Al₄ScP₅ [I4̄, no. 82] | B1WC | calculated smallest direct gap 2.708 eV
MgCd3Se4 [P3m1] | PET-OMat-S (machine-learned potential) | mean lattice thermal conductivity at 300 K 5.675 W/(m K) | lattice thermal conductivity across the c axis at 300 K 6.096 W/(m K) | lattice thermal conductivity along the c axis at 300 K 4.831 W/(m K) | mean lattice thermal conductivity at 300 K with a single isotope of each element 5.811 W/(m K)
rock-salt zinc oxide [Fm3̄m, no. 225], -1% uniaxial deformation along [001] | HSE06 | density 6.937 g/cm³ | mean distance to the nearest neighbour 2.116 Å | shortest distance from Zn to its first shell of neighbours 2.116 Å | longest distance from Zn to its first shell of neighbours 2.146 Å | mean transverse strain 0.390 % [measured: unstrained ZnO (rock salt, Fm-3m): density = 6.91 g/cm³]
Zn₂Pt₂La [Fmmm, no. 69] | PBEsol | density of states within about 0.4 eV of the Fermi level 0.462 states/eV per atom